Simulation summary

[ωB97M-V/C-PCM//B3LYP-D4 with no outer waters] the aqueous equilibrium [In(H2O)6]³⁺ + C2H3N4⁻ ⇌ [In(C2H4N4)(OH)(H2O)4]²⁺ + H2O, ligand, in any protonation state: 3-amino-1,2,4-triazole (remark: the same calculation in ωB97M-V/SMD missed its lab check): log K for binding at 25 °C = 32.6
[ωB97M-V/C-PCM//B3LYP-D4 with no outer waters] substitution of Cl⁻ for H₂O in [PdCl(H₂O)₃]⁺ to form [PdCl₂(H₂O)₂] in aqueous solution (remark: the same calculation in ωB97M-V/SMD missed its lab check): log K for binding at 25 °C = 12.9
[LC-ωPBE-D3(BJ)/SMD//B3LYP-D4 with no outer waters] reaction of [Ru(H₂O)₆]²⁺ with NH₂OH in water to give [Ru(NH₂OH)(H₂O)₅]²⁺ and H₂O, ligand, in any protonation state: hydroxylamine (remark: the same calculation in ωB97M-V/SMD missed its lab check; the method's mean absolute error on like measurements is 8.8 log units): log K for binding at 25 °C = 10.0
[ωB97M-V/SMD//B3LYP-D4 with no outer waters] reaction [La(H₂O)₉]³⁺ + C₄H₄O₆²⁻ ⇌ [La(C₄H₄O₆)(H₂O)₇]⁺ + 2 H₂O in aqueous solution, ligand, in any protonation state: L-tartrate (remark: this method missed its lab check; the method's mean absolute error on like measurements is 8.1 log units): log K for binding at 25 °C = 8.5, ΔrG⦵(25 °C) = -48.4 kJ mol⁻¹
[ωB97M-V/SMD//B3LYP-D4 with 12 explicit outer waters] reaction of [Ru(H₂O)₆]³⁺ with C₇H₆N₂ in water to yield [Ru(C₇H₆N₂)(H₂O)₅]³⁺ and H₂O, ligand, in any protonation state: benzimidazole (remark: this method missed its lab check; the method's mean absolute error on like measurements is 1.8 log units): log K for binding at 25 °C = 9.5, ΔrG⦵(25 °C) = -54.3 kJ mol⁻¹
[PBE0-D3(BJ)/SMD//B3LYP-D4 with no outer waters] reaction [Fe(H₂O)₆]³⁺ + C₇H₃NO₄²⁻ ⇌ [Fe(C₇H₃NO₄)(H₂O)₃]⁺ + 3 H₂O in aqueous solution, ligand, in any protonation state: dipicolinate (remark: the same calculation in ωB97M-V/SMD missed its lab check; the method's mean absolute error on like measurements is 8.8 log units): log K for binding at 25 °C = 34.7
[ωB97M-V/C-PCM//B3LYP-D4 with no outer waters] NO₃⁻ binding to [Mo(H₂O)₆]³⁺ in water (giving [Mo(NO₃)(H₂O)₅]²⁺ + H₂O), ligand, in any protonation state: nitrate (remark: the same calculation in ωB97M-V/SMD missed its lab check): log K for binding at 25 °C = 8.2
[ωB97M-V/SMD//B3LYP-D4 with no outer waters] displacement of 3 H₂O from [Sr(H₂O)₉]²⁺(aq) by C₅H₇O₂⁻(aq) to form [Sr(C₅H₇O₂)(H₂O)₆]⁺(aq), ligand, in any protonation state: acetylacetonate (remark: this method missed its lab check; the method's mean absolute error on like measurements is 8.1 log units): log K for binding at 25 °C = 7.9, ΔrG⦵(25 °C) = -44.9 kJ mol⁻¹
[DLPNO-CCSD(T)/CBS//B3LYP-D4 plus ωB97M-V/SMD solvation with no outer waters] reaction [Ag(H₂O)₅]⁺ + C₂O₄²⁻ ⇌ [Ag(C₂O₄)(H₂O)₂]⁻ + 3 H₂O in aqueous solution, ligand, in any protonation state: oxalate (remark: the same calculation in ωB97M-V/SMD missed its lab check; the method's mean absolute error on like measurements is 9.5 log units; a structure keeps a stray imaginary mode): log K for binding at 25 °C = 9.3
[LC-ωPBE-D3(BJ)/SMD//B3LYP-D4 with no outer waters] reaction of [Ru(C₃H₄N₂)(H₂O)₅]³⁺ with C₃H₄N₂ in water to yield [Ru(C₃H₄N₂)₂(H₂O)₄]³⁺ and H₂O, ligand, in any protonation state: pyrazole (remark: the same calculation in ωB97M-V/SMD missed its lab check; the method's mean absolute error on like measurements is 8.8 log units): log K for binding at 25 °C = 8.7
[ωB97M-V/SMD//B3LYP-D4 with 12 explicit outer waters] H₂PO₂⁻ binding to [In(H₂O)₆]³⁺ in water (giving [In(H₂PO₂)(H₂O)₅]²⁺ + H₂O), ligand, in any protonation state: hypophosphite (remark: this method missed its lab check; the method's mean absolute error on like measurements is 1.8 log units): log K for binding at 25 °C = 4.1, ΔrG⦵(25 °C) = -23.5 kJ mol⁻¹
[LC-ωPBE-D3(BJ)/SMD//B3LYP-D4 with no outer waters] the aqueous equilibrium [In(H2O)6]³⁺ + C2H3N3 ⇌ [In(C2H3N3)(H2O)5]³⁺ + H2O, ligand, in any protonation state: 1,2,4-triazole (remark: the same calculation in ωB97M-V/SMD missed its lab check; the method's mean absolute error on like measurements is 8.8 log units): log K for binding at 25 °C = 2.5